First-principles data

* Hf6InN in R-3, neutral N vacancy, 32-atom cell: r2SCAN average outward displacement of the defect's nearest neighbors -0.028 Å, displacement d<sub>max</sub> of the most displaced host atom 0.057 Å
* trigonal La<sub>3</sub>N<sub>2</sub>S in P-3m1, neutral N vacancy defect (VN), 24-atom cell: r2SCAN average outward displacement of the defect's nearest neighbors 0.100 Å, displacement d<sub>max</sub> of the most displaced host atom 0.126 Å
* tetragonal Au<sub>3</sub>BiPd<sub>12</sub> in P4/mmm, Li dopant on a Pd site (LiPd) (site 3 of 5), 1 in 24: LDA (remark: doubtful: it includes the strain energy of another functional's geometry) ΔE<sub>sub</sub> -1.14 eV
* SnGe4 in I41/a, (110) surface, 9.8 Å film, hydrogen-capped: r2SCAN surface energy referenced to the bulk and molecular H<sub>2</sub> 0.477 J m⁻²
* orthorhombic Bi<sub>3</sub>La<sub>7</sub>N<sub>2</sub> (100) in Cmmm, 7.7 Å film: r2SCAN+D4+SOC E<sub>surf</sub> 0.78 J m⁻²
* ZrGe in Pnma, (110) surface, 6.8 Å film: BEEF-vdW (remark: doubtful: it includes the strain energy of another functional's geometry) E<sub>surf</sub> 1.49 J m⁻²
* monoclinic AuI<sub>5</sub>K<sub>2</sub> in C2/m: vdW-DF-cx electron effective mass m* 0.13 m₀
* NbMoN in P4/nmm, (100) surface, 12.3 Å film: HSE06 E<sub>vac</sub> − E<sub>F</sub> 3.71 eV
* Ca4MoW2SeO16 in P2: r2SCAN average volume per atom 12.9 Å³ per atom
* trigonal caesium nitrite in P3<sub>1</sub>21, Ge dopant on a N site (GeN), 16.7% Ge: LDA total magnetic moment per cell 1 Bohr magnetons, maximum site-projected spin moment 0.188 Bohr magnetons
* monoclinic CoCu<sub>2</sub>In<sub>3</sub> in C2/m: r2SCAN unit cell dimension a 7.724 Å, lattice parameter b 4.460 Å, length of lattice vector c 5.529 Å, volumetric mass density 9.250 g/cm^3, average distance from each atom to its closest neighbor 2.698 Å, mean Co–neighbor distance (8 nearest neighbors) 2.739 Å
* trigonal NbW<sub>2</sub> (0001) in P-3m1, 11.0 Å film: PBEsol DOS near E<sub>F</sub> (about ±0.2 eV) 0.883 states/eV per atom